Computed values

cubic La$_2$O$_3$ (space group Ia$\bar{3}$, no. 206), In$_\text{La}$ defect, at the 8a Wyckoff position with 6 O nearest neighbours, average distance 2.45 Å / DD-RSH-CAM / minimum stable charge state: -2 e